Simulation summary

- Co2PtNi2 (I4/mmm, No. 139): PET-OMat-S (machine-learned potential) lowest ω_opt(Γ) (< 0 if imaginary) 93.27 1/cm
- Ca4Pt3Ag (R-3m, No. 166), (10-10) slab, d_slab = 7.1 Å: vdW-DF2 (remark: doubtful: it includes the strain energy of another functional's geometry) surface energy 0.72 J/m^2
- Ag4Cu (P4/nmm), (100) surface, 7.1 Å film: PBEsol surface energy 1.26 J/m^2
- AuCu2SiS4 (I-42m): r2SCAN N(E) within ~0.2 eV of EF 0.663 states/eV per atom
- Al7As6Sb (R3m, No. 160), neutral As vacancy (site 1 of 6), supercell size: 42 atoms: HSE06 (remark: doubtful) total magnetization of the cell 0.500 Bohr magnetons, max. atomic spin moment ms 0.040 Bohr magnetons
- AlPSe3 (R3, No. 146): rVV10 mean atomic volume 23.6 Å^3/atom
- Rb2NaMnF6 (I4/mmm), (100) surface, 8.8 Å film: HISS calculated electronic band gap 4.88 eV
- MgCuP (P63/mmc), Ga substituting for Mg, 5.56% Ga: SCAN+rVV10 N(E) within ~0.4 eV of EF 0.088 states/eV per atom
- CoAuCuSn3 (P-3m1, No. 164): PBEsol bulk modulus B0 109 GPa
- LaScB2O6 (R-3, No. 148), Ba on the La site, 1 out of 4: r2SCAN total magnetization of the cell 1 Bohr magnetons, max. atomic spin moment ms 0.067 Bohr magnetons
- Pt2CuAl3 (P-4m2, No. 115), Ge on the Al site (next to 4 Pt), 1 out of 12: LDA N(E) within ~0.4 eV of EF 0.385 states/eV per atom
- CuAl3As2Se2 (P-4m2, No. 115), Sb on the As site, 1 out of 8: evGW0@r2SCAN calculated widest band gap in the vicinity of the Fermi level 1.490 eV, calculated energy gap between occupied and unoccupied states 1.490 eV
- YScSb (P4/nmm, No. 129): r2SCAN cell length a 4.342 Å, length of lattice vector c 8.158 Å, mass density 5.520 g/cm3, mean NN distance 3.089 Å, minimum nearest-neighbour distance 3.060 Å
- Ag2Cu3 (P4/nmm, No. 129), Mg on the Ag site (13-fold site), 1 out of 16: SevenNet-l3i5 (machine-learned potential) substitution energy -0.59 eV
- La4NiPt5Mn2Si8 (Fmm2): PBEsol formation enthalpy -0.99 eV per atom
- AlB2As3 (P3m1), neutral As-on-Al antisite, 54-atom cell: OFR2 calculated widest band gap in the vicinity of the Fermi level 0.238 eV, calculated energy gap between occupied and unoccupied states 0.238 eV
- NbW2MoS8 (P1), Bi substituting for W (site 1 of 2), 1 in 6: r2SCAN+rVV10 N(E) within ~0.4 eV of EF 0.236 states/eV per atom
- Rb2CuAuI4Br2 (Fmmm, No. 69): PET-OMat-S (machine-learned potential) formation enthalpy -0.86 eV per atom
- TiPdIn (P-62m, No. 189): HSE06 formation enthalpy -0.53 eV per atom
- RbCrSnSe4 (Pm), In substituting for Sn, 1 in 4: TM total magnetization of the cell 11.04 Bohr magnetons, max. atomic spin moment ms 2.945 Bohr magnetons
- ZnO2 (Pa-3, No. 205), (1 1 0) slab, d_slab = 5.2 Å: SevenNet-l3i5 (machine-learned potential) surface energy 1.11 J/m^2
- BaMoSbO6 (P312), (11-20) surface, 10.8 Å film: PBEsol electron affinity χ 4.54 eV
- V5W3 (Cmmm): PBEsol θD from elastic constants 348.9 K
- Pd2Te2SeS, B on the Se site in a sheet, 1 out of 4: optPBE-vdW N(E) within ~0.4 eV of EF 0.480 states/eV per atom